{"compound": "GaAlBi2", "space_group": "P-4m2", "system": "+2% uniaxial strain along [001]", "method": "PBE", "theoretical Eg [eV]": 0.0}